First-principles data

At the GW (G₀W₀@r²SCAN) level, tetragonal Cs<sub>4</sub>KCuO<sub>2</sub>Te (P4/mmm) (cell parameters taken from Cs<sub>4</sub>KCuO<sub>2</sub>Se) shows a calculated smallest direct gap of 1.850 eV.